First-principles data

When a neutral Zn atom on Ga's site in clean GaN(000$\bar{1}$)-(2×2) surface with Ga adatoms (surface supercell of 1.05 nm²) is calculated with rev-vdW-DF2//r²SCAN+rVV10 (remark: r2SCAN+rVV10 missed its lab check; may include the trapping of the dopant's carrier; the polar slab has an unscreened field), the segregation energy from the sixth atomic layer to an adatom's place (negative if favourable) is -1.50 eV, the E(layer 2) − E(layer 6) is -0.69 eV and the fourth-layer segregation energy, referenced to the sixth layer, negative if favourable is -0.06 eV.

When a neutral Sn atom on Si's site in bare Si(111)-(2×2) surface with adatoms (surface supercell of 1.54 nm²) is calculated with HSE06-D3(BJ)//r²SCAN+rVV10 (remark: r2SCAN+rVV10 missed its lab check), the segregation energy from the sixth atomic layer to an adatom's place (negative if favourable) is -1.08 eV, the segregation energy from the sixth atomic layer to the top atomic layer (a site that bears an adatom) (negative if favourable) is -0.61 eV, the segregation energy from the sixth atomic layer to the top atomic layer (a threefold site) (negative if favourable) is -0.60 eV, the E(layer 2) − E(layer 6) is -0.38 eV and the segregation energy from the 6th to the 3rd atomic layer, negative if favorable is -0.18 eV.